Simulation summary

DD-PBE0 on HSE06 geometries gives a boron–magnesium defect pair (B_Si–Mg_Si) in 4H-silicon carbide (4H phase, net charge -1, total spin 1, both on silicon k sites, approximate point group C1) (remark: such values missed their lab check; the ground state is unsure; not corrected for spin contamination; D's sign means little) a ZFS parameter D (spin-spin only) of -1896 MHz and a magnitude of the spin-spin contribution to the fine-structure parameter E of 573 MHz. PBEsol on HSE06 geometries predicts that substitutional beryllium (Be_C) in carbon (C) in Fd3̄m (charge state +1, total spin 3/2, approximate point group Td (-43m)) (remark: such values missed their lab check; not corrected for spin contamination; values under 150 MHz may be the supercell's) has a ZFS parameter D (spin-spin only) of 0.00 MHz and a magnitude of the spin-spin contribution to the fine-structure parameter E of 0.00 MHz.